First-principles data

Crystal; Space group; System; Method; Result
V4SnC2Se; P-6m2; -; DFT (PBEsol); average DOS within approximately ±0.4 eV of the Fermi level 0.737 states/eV per atom
monoclinic Ta4CN; C2/m, #12; neutral tantalum vacancy (next to 1 C and 2 N), simulation box of 36 atoms; r2SCAN+D3(BJ)-ATM; average DOS within approximately ±0.4 eV of the Fermi level 0.302 states/eV per atom
MnCoB2; Pmc21; Cr substituting for Mn, 25% Cr; OFR2; "average DOS within approximately ±0.4 eV of the Fermi level 0.700 states/eV per atom; spin polarization P close to the Fermi level -16.49 %; total spin magnetic moment of the cell 7.475 μ_B; maximum spin magnetic moment on a single atom 1.844 μ_B"
orthorhombic SrCo2Ga3; Cmcm, #63; neutral native cobalt interstitial, simulation box of 24 atoms; DFT (PBEsol); "average DOS within approximately ±0.4 eV of the Fermi level 0.763 states/eV per atom; spin polarization P close to the Fermi level -10.40 %; total spin magnetic moment of the cell 1.537 μ_B; maximum spin magnetic moment on a single atom 1.024 μ_B"
antiperovskite Ce3AlC; -; tin atom occupying an aluminum lattice site, site fraction 1/8; HISS; "average DOS within approximately ±0.4 eV of the Fermi level 0.414 states/eV per atom; spin polarization P close to the Fermi level 0.97 %; total spin magnetic moment of the cell 25.04 μ_B; maximum spin magnetic moment on a single atom 0.936 μ_B"
cubic MgRh2Si; Fm-3m, #225; -; AM05; average DOS within approximately ±0.4 eV of the Fermi level 0.376 states/eV per atom
trigonal Pt2Pd7; P-31m, #162; neutral platinum vacancy, simulation box of 27 atoms; DFT (PBEsol); average DOS within approximately ±0.4 eV of the Fermi level 1.633 states/eV per atom
trigonal MgSc3In2; P-3m1, #164; -; DFT-LDA; average DOS within approximately ±0.4 eV of the Fermi level 0.765 states/eV per atom
tetragonal TiTa2Nb5; I4/mmm, #139; vanadium atom occupying a titanium lattice site, site fraction 1/4; r2SCAN+SOC; average DOS within approximately ±0.4 eV of the Fermi level 1.446 states/eV per atom
Ba4Ag3Cu; Pmm2; neutral Ag-on-Cu antisite, 32-atom cell; r2SCAN meta-GGA; average DOS within approximately ±0.4 eV of the Fermi level 0.733 states/eV per atom
Hf2Zr2C3; P-1; neutral Zr vacancy, 28-atom cell; DFT (PBEsol); average DOS within approximately ±0.4 eV of the Fermi level 0.385 states/eV per atom
orthorhombic Ti3VS8; Immm, #71; -; DFT (PBEsol); "average DOS within approximately ±0.4 eV of the Fermi level 0.460 states/eV per atom; spin polarization P close to the Fermi level 4.37 %; ω_max(Γ) of the simulation cell 407.6 cm-1; maximum spin magnetic moment on a single atom 0.096 μ_B"